Formula & Method & Remark & Thermal conductivity at 600 K from Allen-Feldman theory [W/mK] \\
\hline
amorphous Sb20Te43Se37 & r²SCAN+rVV10 & a learned potential made the glass; this method failed its lab check; its conductivities tend to be low & 0.152 \\
a-Hf0.52Ti0.26Zr0.22O2 & r²SCAN+rVV10 & a learned potential made the glass; this method failed its lab check; its conductivities tend to be low & 1.08 \\